Calculated properties

Q: What does DD-r2SCAN give for the V_O–N_O center in monoclinic ZrO2 (ground-state configuration in each charge state) (remark: not checked against measurements)?
A: The relaxation volume (charge 0) is 1.0 Å³.

Q: What does HSEsol give for the Zn_Ga–Sn_In center in InGaZnO4 (P2/m, #10) (cation-ordered phase, lowest-total-energy configuration at each defect charge) (remark: not checked against measurements)?
A: The relaxation volume (charge +1, Fermi level at the valence band top) is 3.2 Å³ and the relaxation volume (charge +1, Fermi level at the conduction band bottom) is 6.9 Å³.

Task: estimate the DFT (r2SCAN) result for the P_C–F_C center in 4H-SiC (ground-state configuration in each charge state) (remark: not checked against measurements).
Answer: relaxation volume (charge +2, Fermi level at the valence band top) 15.5 Å³, relaxation volume (charge +2, Fermi level at the conduction band bottom) 16.2 Å³, slope of the formation energy with tensile biaxial strain in the (001) plane (charge +2, Fermi level at the valence band top) -410 meV/%, slope of the formation energy with tensile strain under uniaxial stress along [100] (charge +2, Fermi level at the valence band top, minimum over orientations) -254 meV/% and slope of the formation energy with tensile strain under uniaxial stress along [100] (charge +2, Fermi level at the valence band top, maximum over orientations) -7 meV/%

Q: What does DFT (r2SCAN) give for an O_N center in wurtzite GaN (ground-state configuration in each charge state) (remark: not checked against measurements)?
A: The relaxation volume (charge +1, Fermi level at the valence band top) is 0.9 Å³, the relaxation volume (charge +1, Fermi level at the conduction band bottom) is 6.6 Å³, the slope of the formation energy with tensile biaxial strain in the (001) plane (charge +1, Fermi level at the valence band top) is -50 meV/% and the slope of the formation energy with tensile strain under uniaxial stress along [100] (charge +1, Fermi level at the valence band top) is -17 meV/%.

Task: estimate the DFT (r2SCAN) result for one fluorine atom captured by a single vacancy in Ta (Im-3m, #229) (F adjacent to 5 Ta) (remark: rough, from a coarse k-mesh).
Answer: relaxation volume -3.7 Å³

Task: estimate the DD-r2SCAN result for a Cr_Hf center in baddeleyite-type HfO2 (ground-state configuration in each charge state) (remark: not checked against measurements).
Answer: relaxation volume (charge -1, Fermi level at the valence band top) -1.2 Å³ and relaxation volume (charge -1, Fermi level at the conduction band bottom) -2.4 Å³

Q: What does DFT (r2SCAN) give for a Si_W center in WSi2 (I4/mmm, #139)?
A: The relaxation volume (225-site supercell) is 3.7 Å³, the distance from the defect atom to the nearest Si atom is 2.45 Å, the displacement of the Si defect atom from the center of its site is 0.38 Å and the Bader charge of the Si defect atom is 0.03 e.

Task: estimate the hybrid DFT (HSE06) result for a Fe_Al center in α-Al2O3 (R-3c, #167) (ground-state configuration in each charge state) (remark: not checked against measurements).
Answer: relaxation volume (charge +1, Fermi level at the valence band top) 0.5 Å³ and relaxation volume (charge +1, Fermi level at the conduction band bottom) 8.7 Å³